Computed values

indium zinc oxide (amorphous, 1 In per 2 Zn), Zn atom (bonded to 4 O at 1.96 to 2.03 Å), quenched sample no. 2, free of defects
functional: DFT-r2SCAN
remark: such values missed their lab check; a learned potential made the glass
⁶⁷Zn NQCC (C_Q): -10.4 MHz
EFG tensor asymmetry: 0.09

amorphous In-Zn oxide (In:Zn = 1:5), Zn atom (bonded to 4 O; 3.23 Å from the defect) at interstitial H (charge -1; as H on metal; nearest metals Zn at 1.6 Å, In at 2.1 Å, Zn at 2.6 Å, Zn at 3.2 Å and Zn at 3.2 Å)
functional: HSE06 on r²SCAN geometries
remark: such values missed their lab check; a learned potential made the glass; usually not the lowest form at this charge
⁶⁷Zn NQCC (C_Q): 22.0 MHz

low-density non-crystalline InGaZnO₄ (mass density 5.53 g/cm³), Zn atom (bonded to 4 O at 1.91 to 2.06 Å), quenched sample no. 6, free of defects
functional: HSE06 on r²SCAN geometries
remark: such values missed their lab check; a learned potential made the glass
⁶⁷Zn NQCC (C_Q): -24.8 MHz

amorphous In-Ga-Zn oxide (In:Ga:Zn = 1:3:6), Zn atom (bonded to 4 O; 2.97 Å from the defect) at interstitial H (charge -1; as H on metal; nearest metals Zn at 1.6 Å, Zn at 1.7 Å, Zn at 2.7 Å, Zn at 3.0 Å and Zn at 3.0 Å)
functional: DFT-r2SCAN
remark: such values missed their lab check; a learned potential made the glass; usually not the lowest form at this charge
⁶⁷Zn NQCC (C_Q): 33.1 MHz
EFG tensor asymmetry: 0.35

gallium zinc oxide (amorphous, 1 Ga per 1 Zn), Zn atom (bonded to 3 O and 1 H; to 4 O without the defect; 1.70 Å from the defect) at an O vacancy holding one H (charge -1; as H on metal; the missing O was bonded to 2 Ga and 2 Zn; nearest metals Zn at 1.9 Å, Ga at 2.1 Å, Ga at 2.1 Å, Zn at 2.2 Å and Zn at 3.2 Å)
functional: DFT-r2SCAN
remark: such values missed their lab check; a learned potential made the glass; metals trap two of the electrons, and in HSE06 such forms are almost never as stable as charge +1; the sign means little, as η is near 1
⁶⁷Zn NQCC (C_Q): 13.7 MHz
EFG tensor asymmetry: 0.90

amorphous InGaZnO_x (In/Ga/Zn molar ratio 3/1/2), Zn atom (bonded to 4 O at 1.94 to 2.06 Å), quenched sample no. 3, free of defects
functional: r²SCAN with semicore states
remark: such values missed their lab check; a learned potential made the glass
⁶⁷Zn NQCC (C_Q): 34.2 MHz

amorphous In-Ga-Zn oxide (In:Ga:Zn = 1:3:2), Zn atom (bonded to 4 O at 1.94 to 2.04 Å), defect-free, quenched sample 5
functional: LAK on r²SCAN geometries
remark: such values missed their lab check; a learned potential made the glass
⁶⁷Zn NQCC (C_Q): 32.3 MHz

amorphous InGaZnO_x (In/Ga/Zn molar ratio 4/2/3), Zn atom (bonded to 5 O; 3.11 Å from the defect) at an O vacancy (charge 0; the missing O was bonded to 3 In and 1 Zn; nearest metals In at 1.7 Å, In at 2.1 Å, Zn at 2.4 Å, In at 2.7 Å and Zn at 3.1 Å)
functional: LAK on r²SCAN geometries
remark: such values missed their lab check; a learned potential made the glass; it may ionize in a larger cell
⁶⁷Zn NQCC (C_Q): -13.4 MHz

amorphous InGaZnO_x (In/Ga/Zn molar ratio 1/1/2), Zn atom (bonded to 4 O at 1.93 to 2.05 Å), quenched sample no. 3, free of defects
functional: r²SCAN with semicore states
remark: such values missed their lab check; a learned potential made the glass
⁶⁷Zn NQCC (C_Q): 22.4 MHz

amorphous In-Ga-Zn oxide (In:Ga:Zn = 2:1:2), Zn atom (with a share of the trapped electrons; neighbours O at 1.92, 1.98 and 2.07 Å; nearest metal In at 2.62 Å; 4.04 Å from the defect) at interstitial H (charge -1; as a hydroxyl; nearest metals Zn at 2.4 Å, Zn at 2.4 Å, Zn at 2.6 Å, In at 2.9 Å and In at 3.0 Å)
functional: HSE06 on r²SCAN geometries
remark: such values missed their lab check; a learned potential made the glass; it may ionize in a larger cell; metals trap two of the electrons, and in HSE06 such forms are almost never as stable as charge +1; includes a lasting rearrangement of the glass
⁶⁷Zn NQCC (C_Q): 16.9 MHz
EFG tensor asymmetry: 0.41

indium zinc oxide (amorphous, 1 In per 3 Zn), Zn atom (bonded to 4 O; 3.81 Å from the defect) at interstitial H (charge +1; as a hydroxyl; nearest metals Zn at 2.5 Å, Zn at 2.5 Å, Zn at 2.6 Å, Zn at 2.6 Å and Zn at 2.6 Å)
functional: LAK on r²SCAN geometries
remark: such values missed their lab check; a learned potential made the glass; includes a lasting rearrangement of the glass; the sign means little, as η is near 1
⁶⁷Zn NQCC (C_Q): -23.9 MHz

gallium zinc oxide (amorphous, 1 Ga per 5 Zn), Zn atom (bonded to 3 O and 1 H; to 3 O without the defect; 1.95 Å from the defect) at interstitial H (charge -1; as H on metal; nearest metals Zn at 1.6 Å, Zn at 1.8 Å, Zn at 1.9 Å, Zn at 3.3 Å and Zn at 3.4 Å)
functional: DFT-r2SCAN
remark: such values missed their lab check; a learned potential made the glass; usually not the lowest form at this charge
⁶⁷Zn NQCC (C_Q): 38.2 MHz
EFG tensor asymmetry: 0.45